Computed values

Crystal & Case & Theory & Remark & est. post-escape outward K.E. of Ge (recoil energy 6.7 eV) [eV] & est. post-escape outward K.E. of Ge (recoil energy 7.068 eV) [eV] & est. post-escape outward K.E. of Ge (recoil energy 8.787 eV) [eV] \\
\hline
bare Si0.5Ge0.5(100), with buckled dimers (p(2×2)) & recoil ejection of Ge from the surface, kick 25° from the outward normal at a random open azimuth to the Ge atom, which has 2 Ge-Ge and 1 Ge-Si bonds to the surface and is outermost, 1.22 nm² cell at 0 K & r²SCAN molecular dynamics & not checked against measurements & 0.01 & 0.40 & 1.95 \\